DFT results

A7 phosphorus (R-3m, #166) was studied in r2SCAN+D3(BJ), where its density of states within about 0.4 eV of the Fermi level equals 0.196 states/eV per atom and its Poisson's ratio (Hill average) equals 0.106. When P (white, I-43m) is measured, the Poisson's ratio is 0.335.
Within PBE+D3(BJ), ordered Cd0.5Zn0.5S (R3m, #160) is found to have a computed smallest direct gap of 1.286 eV.
the AlInCu2Se4(11-20) surface (P-3m1, #164) (7.9 Å thick layer) was studied in DFT (LDA), where its electron affinity equals 4.16 eV.
ordered SnS0.5Se1.5 (P-3m1, #164) was studied in PBE+D3(BJ), where its computed band gap equals 0.53 eV.